First-principles data

formula	symmetry	theory	theoretical least direct gap [eV]
BaZrSnO$_5$	Amm2	r2SCAN	3.01